When rhombohedral FeCoRuGe in R3m, No. 160 is calculated with N12 (remark: doubtful: it includes the strain energy of another functional's geometry), the total energy minus that of the P3m1 configuration in which 33% of pairs are unlike is -8.252 meV per atom.
We ran r²SCAN on trigonal Ga3PAsSb in P3m1, No. 156 (ordered, space group P3m1, 17% unlike pairs) and found that its total energy minus that of the P3m1 configuration in which 33% of pairs are unlike is -1.353 meV per atom.